DFT results

crystal; space group; system; functional; result
ScNi2P2; #164; neutral antisite Ni on the P sublattice (Ni(P)), supercell of 30 atoms; HSE06 hybrid DFT; density of states within about 0.4 eV of the Fermi level 0.502 states/eV per atom
Ti2ZnN MAX phase; -; -; HSE06 hybrid DFT; density of states within about 0.4 eV of the Fermi level 0.354 states/eV per atom
NpOs2Si2; #139; Cu substituting for Os (Cu(Os)), 1 in every 10 substituted; DFT (PBEsol); "density of states within about 0.4 eV of the Fermi level 1.624 states/eV per atom; spin polarisation near the Fermi level 66.20 %; net spin moment of the cell 17.13 μB; largest spin moment on one atom 3.318 μB"
Cu4Zn8Sn; C2/m; -; r2SCAN+SOC; density of states within about 0.4 eV of the Fermi level 0.285 states/eV per atom
W2TiMoS8; #156; -; DFT-LDA; density of states within about 0.4 eV of the Fermi level 0.150 states/eV per atom
Nb2Pt2Ag5Pd3; Cm; -; HSE06 hybrid DFT; "density of states within about 0.4 eV of the Fermi level 0.468 states/eV per atom; energy of mixing from NbPtPd4 and NbPtAg4 in the Cmmm structure -35.73 meV/atom"
ZrRh2Cu; #225; -; BLYP; density of states within about 0.4 eV of the Fermi level 0.681 states/eV per atom
Ti12Al2SnPb; P3m1; -; DFT (PBEsol); "density of states within about 0.4 eV of the Fermi level 1.113 states/eV per atom; highest zone-centre vibration of the computed cell 301.7 cm⁻¹; energy of mixing from Ti6AlSn and Ti6AlPb in the P-3m1 structure 0.653 meV/atom"